Calculated properties

## reaction AlCpI2* → AlCpI* + I* on Al-terminated Ni2Al3(10-11)
harmonic transition-state theory on RPBE//rev-vdW-DF2 results
log10 of the backward rate constant in s⁻¹ (300 °C, per site at unit coverages): 7.6
log10 of the reaction probability per collision from the gas (300 °C): 0.0

## amorphous SiO2 with 4.1 OH per nm², reaction O-H* + O-Ti(C5Me5)(OMe)2* → (O)2Ti(C5Me5)(OMe)* + MeOH (later ligand exchange; following O-H* + Ti(C5Me5)(OMe)3 → O-Ti(C5Me5)(OMe)2* + MeOH; the grafted Ti is bonded to one O of the surface), 1.45 nm² cell
r2SCAN+rVV10 results
remark: may be largely strain; one patch of a glass that a learned potential made
zero-point correction to the reaction energy (to the separated products): -0.04 eV

## zircon (ZrSiO$_4$), La$_\text{Zr}$, charge 0, spin 1/2, about C1 symmetry, nucleus: Si with 4 O at 1.59 to 1.65 Å, 1.65 Å from the atom with the most spin
PBEsol on HSE06 geometries results
remark: the defect's images may have set the spin's place; the isotropic part lacks core polarization
isotropic ²⁹Si hyperfine coupling a: 18.9 MHz
axial ²⁹Si hyperfine coupling b (A∥ = a + 2b): -0.69 MHz

## a-GeS$_2$, reaction Ge-S + HCl → Ge-Cl + H-S of one molecule with one Ge-S bond, for one representative 2.27 Å Ge–S bond, attacked Ge coordinated by 4 S, leaving S by 2 Ge, Ge–S–Ge angle 82°
PBE0-D3(BJ) on r2SCAN+rVV10 geometries results
remark: barely checked against measurements; a learned potential made the glass; probably about 0.2 eV too low, to judge by coupled cluster on molecules; a higher saddle may lie on the way
transition-state energy (relative to the free gas and the empty glass): 0.94 eV
activation barrier (from the molecule's lowest state beside the bond): 1.34 eV